a-HfO2 slab with 6.7 surface OH per nm², tetrakis(dimethylamido)hafnium adsorbed on a full inhibitor layer of butanoic acid (bound by nPrCOOH + OH* → C4H7O2* + H2O; 5.0 per nm²), less one molecule per cell,, slab cell with a surface area of 1.19 nm²
functional: transition-state theory on ωB97M-V//r²SCAN+rVV10
remark: not checked against measurements; one patch of a glass that a learned potential made; with estimated vibrations
Arrhenius activation energy of molecular desorption (250 °C): 0.89 eV
log10 of the rate constant of molecular desorption in s⁻¹ (150 °C): 8.5
log10 of the rate constant of molecular desorption in s⁻¹ (250 °C): 10.6
log10 of the rate constant of molecular desorption in s⁻¹ (350 °C): 11.9